{"formula": "a layer of atomic N on the Ru(10-10) surface", "case": "10.1 N atoms/nm²", "xc": "rev-vdW-DF2", "remark": "this method missed its lab check on pure metals; metastable, as a structure with two adatoms bonded lies lower", "mean adsorption energy per N atom, N taken from gaseous NH₃ minus 3/2 H₂, negative if exothermic [eV]": 0.45}
{"formula": "the reaction Al(N(CH3)2)3* → Al(N(CH3)2)2* + N(CH3)2* on Al-terminated RuAl(100) precovered with 3.1 N(CH3)2 per nm²", "case": "1.61 nm² cell", "xc": "harmonic transition-state theory on r2SCAN+rVV10//rev-vdW-DF2", "remark": "the same calculation in rev-vdW-DF2 missed its lab check on clean surfaces' barriers; the layer rearranges into a higher form than its reference, and a lower one may exist; the search may have missed a lower arrangement of the layer; any barrier to entering the layer is left out; may be too fast, as any rise to the separated fragments isn't counted", "log10(reaction probability per collision from the gas) at 300 °C, site blocking by the layer ignored": 0.0}
{"formula": "sphalerite-type ZnS with Cd occupying 4.17% of the cation sublattice", "case": "stress-free, one quasi-random Zn46Cd2S48 cell", "xc": "r2SCAN+rVV10", "remark": "not checked against measurements", "a-axis length [Å]": 5.388}
{"formula": "anatase (O₂Ti)", "case": "vanadium replacing titanium, charge 0, spin 1/2, about Cs symmetry, nucleus: Ti with 6 O at 1.90 to 1.99 Å, 3.01 Å from the atom with the most spin, mean of 2 alike", "xc": "DD-PBE0 on HSE06 geometries", "remark": "hardly checked against measurements for such a metal", "isotropic hyperfine parameter a for ⁴⁷Ti [MHz]": -4.78, "⁴⁷Ti anisotropic hyperfine coupling b (A∥ = a + 2b) [MHz]": -0.34}